Simulation summary

| formula | symmetry | case | method | remark | result |
|---|---|---|---|---|---|
| ZnF2(110) | - | ligand transfer F* + TiCl4 → Cl* + TiFCl3, which hands Cl to a top Zn atom (originally bonded to 5 F), 1.65 nm² cell | RPBE//r2SCAN+rVV10 | r2SCAN+rVV10 missed its lab check on barriers; a lower path may exist; the saddle may be that of another motion | activation energy from an intermediate 1.46 eV; transition state energy with respect to the separated reactants 1.56 eV; energy barrier of the back reaction from an intermediate 0.84 eV; largest cumulative energy rise from any state to a later one on the reaction and desorption pathway 1.60 eV |
| gas-phase reaction SeCl(NCO) → SeCl + NCO | - | - | a collision-limit estimate on CCSD(T)//PBE0-D3(BJ) | not checked against measurements | log₁₀ of the upper-bound high-pressure-limit rate coefficient in s⁻¹ at 200 °C -9.5; log₁₀ of the upper-bound high-pressure-limit rate coefficient in s⁻¹ at 300 °C -4.9; log₁₀ of the upper-bound high-pressure-limit rate coefficient in s⁻¹ at 400 °C -1.6 |
| the gas-phase protolysis GeCl4 + HI → GeCl3I + HCl | - | - | ωB97X-D3(BJ) | - | Δ_rS(298 K, 1 bar) 10.2 J/(mol K); ZPE contribution to the enthalpy of reaction 1.8 kJ/mol |
| perovskite CaHfO3 | - | (001) film at -1% biaxial strain, space group P21/m | LDA | not checked against measurements | strain-induced energy change ΔE from the zero-stress state 13.4 meV per formula unit; mean in-plane stress (positive for tension) -3.6 GPa |
| added Cs atom in a-SiO₂ | - | +1 charge state, average over supercells | r²SCAN | a learned potential made the glass | Bader charge of Cs at the transition state of migration 0.90 e; saddle-point net spin moment for migration 0 μ_B; nearest-neighbour distance of Cs at the migration saddle point 2.73 Å; elastic strain energy of the glass network at the migration transition state 0.97 eV |
| InGaZnO₄ quenched into the amorphous state at 3 K ps⁻¹ | - | O atom (bonded to 1 In, 1 Ga and 1 Zn; 2.85 Å from the defect) at an O vacancy (charge +2; the missing O was bonded to 1 In, 1 Ga and 2 Zn; nearest metals Ga at 1.9 Å, In at 2.1 Å, Zn at 2.5 Å, Zn at 2.5 Å and In at 3.7 Å) | HSE06 on r2SCAN geometries | such values missed their lab check; a learned potential made the glass | C_Q(¹⁷O) 5.18 MHz |
| the gas-phase reaction SbMeCl2 → SbCl2 + Me | - | - | PBE0-D3(BJ) | - | d(Sb-C) to the leaving ligand in the reactant 2.136 Å; total Mayer-Wiberg bond order to the leaving ligand 0.95; relaxed force constant of the cleaved bond, before cleavage 216 N/m; q_Bader(leaving ligand) in the reactant -0.30 e; non-ZPE-corrected dissociation energy to fragments in their unrelaxed geometries 284 kJ/mol |
| CHC on the Al-terminated (110) surface of Al₃Ta | - | - | r2SCAN+rVV10//rev-vdW-DF2 | the same calculation in rev-vdW-DF2 missed its lab check | ΔE_f [CH₄(g)/H₂(g) reference] 3.60 eV |
| otherwise H-saturated Si(001)(2×1) | - | reaction Br* + H* → HBr(g) (recombinative desorption) at the two atoms of one dimer (Si-Br and Si-H), periodic surface cell, 2.36 nm² | HSE06-D3(BJ)//r2SCAN+rVV10 with a CCSD(T) cluster correction | r2SCAN+rVV10 missed its lab check on barriers; a lower path may exist | max(E_j − E_i) over all states i and later states j of the reaction path, including the desorbed state 3.10 eV |
| hydroxylated monoclinic HfO₂ (1̄11) facet with 2.3 terminal OH and 2.3 μ-OH groups per nm² | - | surface Hf atom (bonded to 6 O, and to Cl of the adsorbate; 1.6 Å below the adsorbate-free surface's top heavy atom; one of 2 alike) beside the adsorbed product of the step O-H* + TiCl4 → O-TiCl3* + HCl, adsorption density 0.76 nm⁻² | r2SCAN ΔSCF on r2SCAN+rVV10 geometries | its lab check passed, but had no case like this; the product may have lower forms; less sure for a transition metal in a compound | XPS chemical shift of Hf 4f7/2 from the substrate component 0.23 eV; Hf 4f7/2 CLS in the initial-state approximation, relative to the substrate peak 0.16 eV; Hf 4f7/2 final-state shift vs. the substrate line 0.07 eV |
| OH/TiN(100) with mixed N/Ti termination | - | - | rev-vdW-DF2 | this method missed its lab check | ΔE_f [H₂O(g)/H₂(g) reference] -0.93 eV |
| HCHO on W(110) | - | - | optB88-vdW//rev-vdW-DF2 | the same calculation in rev-vdW-DF2 missed its lab check | adsorption energy, with more negative values meaning stronger binding -2.38 eV; formation energy referenced to gas-phase CH₄, H₂O and H₂ -0.12 eV |
| gas-phase reaction AgEt → AgH + C2H4 | - | - | transition-state theory on CCSD(T)//PBE0-D3(BJ) | not checked against measurements | log10 of the high-pressure-limit unimolecular rate constant k∞ in s⁻¹ at 200 °C -12.5; log10 of the high-pressure-limit unimolecular rate constant k∞ in s⁻¹ at 300 °C -8.0; log10 of the high-pressure-limit unimolecular rate constant k∞ in s⁻¹ at 400 °C -4.9 |
| free-standing wurtzite (P6_3mc) GaN(112̄0) slab with 10 cation layers | - | surface loading of 4 H₂O for every 29 Å² of each face | one-shot HSE06 on r2SCAN+rVV10 orbitals and geometries | not checked against measurements; some molecules are loosely bound and turn easily; sensitive to the arrangement of H; the k-mesh can miss a band edge | electron affinity measured from the bulk E_C to the mean of the two surface vacuum levels 2.84 eV |
| gas-phase reaction WO2F2 → WO2F + F | - | - | a collision-limit estimate on ωB97M-V//PBE0-D3(BJ) | not checked against measurements | log₁₀ of the upper-bound high-pressure-limit rate coefficient in s⁻¹ at 200 °C -45.7; log₁₀ of the upper-bound high-pressure-limit rate coefficient in s⁻¹ at 300 °C -34.6; log₁₀ of the upper-bound high-pressure-limit rate coefficient in s⁻¹ at 400 °C -26.9 |
| gas-phase dissociative ionization e⁻ + SiF(NMe2) → Si(NMe2) + F⁺ + 2 e⁻ | - | - | CCSD(T)//ωB97X-D3(BJ) | not checked against measurements | minimum energy thermochemically required for the reaction at 0 K 23.65 eV |
| Cu | Fm3̄m, no. 225 | F in an interstitial position (Fᵢ), lowest-energy site, F coordinated by 6 Cu, relative to gas-phase F₂ | r²SCAN | not checked against measurements | solution energy without ZPE correction 0.18 eV; ZPE-corrected solution energy 0.21 eV |
| gas-phase reaction Hf(CH3)2Cp2 + SiF(OH)(OSiH3)2 → Hf(OSiF(OSiH3)2)(CH3)2Cp + CpH | - | second reactant: a molecular model of a silanol beside a fluoride; surface modeled: silica | PW6B95-D3(BJ)//ωB97X-D3(BJ) | not checked against measurements; part of the path wasn't followed, so the barrier may be higher | enthalpy of the singlet transition state relative to the separated reactants at 298 K 58.8 kJ/mol |
| rock-salt HfN | Fm3̄m, no. 225 | - | PBEsol + Boltzmann transport | the same calculation in r2SCAN missed its lab check | carrier mean free path of the electrons at 295 K, as the ρλ product over the electron-phonon resistivity 6.03 nm; λ_e (current-weighted, T = 295 K) 6.23 nm |
| gaseous trimethylaluminium (AlMe3) | - | C atom (bonded to 3 H and Al; one of 3 alike), isolated molecular species | r2SCAN ΔSCF on r2SCAN+rVV10 geometries | its lab check passed, but lacked some of these elements | C 1s BE (vs. E_vac, one-point calibration to experiment) 289.45 eV; C 1s XPS peak shift in binding energy, referenced to C with 4 bonded H neighbours in CH₄ vapour -1.39 eV; initial-state part of BE(C 1s) − BE(1s of C bonded to 4 H in CH₄ gas) -0.50 eV; final-state relaxation contribution to the C 1s chemical shift from carbon bonded to 4 hydrogen atoms in the free CH₄ molecule -0.89 eV |
| free-standing (001) slab of polar orthorhombic (Pca21) ZrO₂ with 4 cation layers | - | polar axis along c, 2 × (O → 2 F) per face per 27 Å² cell, face polarity as cut | HSE06 on r2SCAN+rVV10 geometries | not checked against measurements; the film left that phase as it relaxed, and what it became depends on the search; rough, as the bare film leaves this phase | oxygen-to-fluorine substitution energy of the bare film per O replaced by 2 F (reactant HF, byproduct H₂O, negative if favorable) -2.350 eV |
| face-centred cubic aluminum (111) with 3.6 × 10¹⁸ chlorine atoms per m², deposited randomly and annealed | - | sample-averaged (N = 2), 111 Å² surface area per cell | LAK + Boltzmann transport | the same calculation in r2SCAN missed its lab check | diffusivity of surface scattering, 1 - p (0 if perfectly specular) 0.643; resistivity increase due to surface scattering times film thickness, per surface, for thick films 6.22 μΩ cm nm |
| exchange reaction ZrCl₄(g) + Al(C₂H₅)₃(g) → Zr(C₂H₅)Cl₃(g) + Al(C₂H₅)₂Cl(g) | - | - | collision-limit rate theory on PBE0-D3(BJ)//ωB97X-D3(BJ) | not checked against measurements; no saddle was found, and the real rate may be far lower | common logarithm of an upper bound on the second-order rate coefficient in cm³ molecule⁻¹ s⁻¹ at 100 °C in the infinite-pressure limit -9.7; common logarithm of an upper bound on the second-order rate coefficient in cm³ molecule⁻¹ s⁻¹ at 200 °C in the infinite-pressure limit -9.6; common logarithm of an upper bound on the second-order rate coefficient in cm³ molecule⁻¹ s⁻¹ at 300 °C in the infinite-pressure limit -9.5; common logarithm of an upper bound on the second-order rate coefficient in cm³ molecule⁻¹ s⁻¹ at 400 °C in the infinite-pressure limit -9.5 |
| B in place of one Si atom 0.6 Å below the Co/Si-terminated CoSi(100) surface | - | - | BEEF-vdW on rescaled rev-vdW-DF2 geometries | the same calculation in rev-vdW-DF2 missed its lab check on pure metals; the clean slab may be magnetic | formation energy of substitutional B at the Si site relative to BH₃(g) − 3/2 H₂(g) and Si(s) 0.76 eV |
| Sc- and Ta-codoped o-Hf₀.₅Zr₀.₅O₂ (Pca2₁), Sc at 6.25% and Ta at 6.25% of the cation sublattice | - | stress-free, single Hf₁₄Zr₁₄Sc₂Ta₂O₆₄ special quasirandom structure, collective polarization reversal through the nonpolar tetragonal intermediate | PBEsol | the same calculation in r2SCAN+rVV10 missed its lab check; real films switch at far lower fields | intrinsic coercive field from max. dE/dP along the path, forward switching 13.8 MV/cm; backward intrinsic coercive field (maximum-slope estimate from the switching path) 15.4 MV/cm |
| Si-Si cleavage reaction between F⁻(aq) and the SiH₂F-SiH₃ cluster model of silicon | - | extra explicit waters: 3, etchant: 1 M, mechanism: associative | r2SCAN-D4/SMD//B3LYP-D4 | this method missed its lab check; rough, as its top isn't a saddle | largest free energy barrier at 25 °C measured from the reactants or any preceding minimum 69.2 kJ/mol; base-10 logarithm of the per-bond Eyring rate in s⁻¹ at 25 °C and an etchant concentration of 1 mol L⁻¹ 0.7 |
| reaction of Ru(OH)* with H* forming Ru* and H₂O* on Ru(101̄1) | - | - | rev-vdW-DF2 | this method missed its lab check; the saddle is only one stage's, and another may be higher; DFT didn't follow the whole path | activation energy relative to the separately adsorbed reactants 1.42 eV |
| gaseous Cr(iPr-amd)3 | - | iPr-amd: N,N'-diisopropylacetamidinato | ωB97M-V//PBE0-D3(BJ) | - | ground-state 2S+1 4 |
| gaseous Ti(NCO)(OMe)3⁻ | - | doublet, anion of: (isocyanato)trimethoxotitanium | ωB97X-D3(BJ) | - | stockholder (Hirshfeld) charge on Ti 0.53 e; Hirshfeld charge on the isocyanato ligand -0.52 e; Hirshfeld charge of the least positive methoxo (OCH₃) ligand -0.36 e; maximum Hirshfeld group charge q(OMe) of an individual methoxo ligand -0.32 e; Hirshfeld ρ_s(Ti) 0.88; Hirshfeld spin population on the isocyanato ligand 0.05 |
| MoSi₂ | I4/mmm, no. 139 | Pt diffusing by the vacancy mechanism, replacing molybdenum, paired with a vacancy on the Mo sublattice, rich limits from elemental solids or vacancy formation energy falling to zero, secondary compounds ignored | optB86b-vdW on r2SCAN geometries | the same calculation in r2SCAN missed its lab check; may not be converged with the cell's size; an upper bound; diffusion in real samples may be far faster | Mo-rich activation energy for diffusion via equilibrium vacancies 9.20 eV; Si-rich activation energy for diffusion via equilibrium vacancies 7.82 eV |
| single Ni atom on freestanding pristine monolayer GaSe | - | - | HSE06+rVV10 on r2SCAN+rVV10 geometries | not checked against measurements | E_b for penetration through the sheet, from the most stable site 1.49 eV |
| Si/Sn co-doped tetragonal ZrO₂ (P42/nmc) with 6.25% Si and 6.25% Sn on the cation sites | - | relaxed lattice parameters and positions (zero stress), one Zr₂₈Si₂Sn₂O₆₄ SQS, no configurational averaging | LDA | not checked against measurements | calculated bandgap (counting any defect levels) 3.38 eV |